DFT results

transition-state theory on rev-vdW-DF2//r2SCAN+rVV10 run on α-cristobalite SiO₂(101) with 4.9 Q3 silanols (single Si-OH) per nm², reaction O-W(NtBu)2(NMe2)* + OH → O-W(NtBu)2(OH)* + NMe2 (ligand's substitution by a radical; following O-H* + W(NtBu)2(NMe2)2 → O-W(NtBu)2(NMe2)* + HNMe2; the grafted W is bonded to one O of the surface), 1.63 nm² surface cell (remark: not checked against measurements; depends on whether the radical takes a hydrogen bond; the products lie above the transition state; the surface has already gained unpaired spins) finished: log10(k/s⁻¹) from the adsorbed state at 100 °C = 8.0, log10(k/s⁻¹) from the adsorbed state at 200 °C = 9.2, log10(k/s⁻¹) from the adsorbed state at 300 °C = 10.0, log10(k/s⁻¹) from the adsorbed state at 400 °C = 10.6